tetragonal Ag2BeGeTe4 (I-42m), using the BeAg2SnTe4 cell parameters by PBEsol (remark: without LO-TO splitting) → highest zone-center phonon 412 cm-1
β1-AlCu3 (Fm-3m), under uniaxial strain of -1% in the [001] direction by HSE06 (remark: without LO-TO splitting) → highest zone-center phonon 281 cm-1
rhombohedral W5Nb2 (R-3m) by PBEsol (remark: without LO-TO splitting) → highest zone-center phonon 244 cm-1
monoclinic Ti2SSe3 (Pm), under uniaxial strain of +3% in the [100] direction by rVV10 (remark: without LO-TO splitting) → highest zone-center phonon 328 cm-1